DFT results

compound, symmetry, method, calculated direct band gap [eV]
Ga3InO8Zn2, "R-3m, rhombohedral", sX-LDA, 3.769